DFT results

DFT-r2SCAN run on ZnTh₆S₄ (Cmcm) finished: width of the photon-energy interval showing hyperbolic behaviour = 0.00 eV, metric chroma (C*) = 12, lightness L* = 83, colour coordinate a* = -1, b* = 12, minimum plasma energy over polarizations = 2.02 eV
DFT-r2SCAN run on BeTe (P63mc) finished: high-frequency dielectric constant ε_∞ (r2SCAN) = 6.88; vs experiment: BeTe (zinc blende, F-43m): electronic permittivity = 7 (298 K, infrared reflection)
DFT-r2SCAN run on Au₃Hg (Pmma) finished: mass density = 16.27 g cm⁻³, decomposition energy ΔE_d (compound minus competing phases) = 25 meV per atom, crystal binding energy relative to isolated atoms = 2.64 eV per atom, DOS(E_F) = 0.28 per eV per atom
DFT-r2SCAN run on ordered In₀.₅Ga₀.₅O (R3̄m) finished: ΔH_f = -1.63 eV per atom
DFT-HSE06 run on TiSiO4 (Cmmm) finished: calculated band gap = 2.76 eV
r²SCAN+rVV10 run on cation-ordered orthorhombic ZnTiN₂ finished: V/N = 11.9 Å³/atom
r²SCAN+U run on Au₄WO₅ (I4), (211) face (remark: may be polar) finished: surface energy per unit area = 0.56 J/m^2
r²SCAN+U run on AgCu₂HfTa₃O₁₁ (C2/c) finished: net spin moment = 0.00 μB/atom
r²SCAN+rVV10 run on MoTe₃O₉ (P31c) finished: calculated minimum direct band gap = 2.82 eV
DFT-r2SCAN run on MgAu₂O₄ (P2₁/c), (302) face finished: surface energy per unit area = 1.02 J/m^2
r²SCAN+U run on ordered K₀.₅Li₀.₅VSi₂O₆ (C2/m) finished: ΔH_f = -2.87 eV per atom
DFT-r2SCAN run on FeCoGe2 (P21), (102) surface finished: work function Φ = 4.42 eV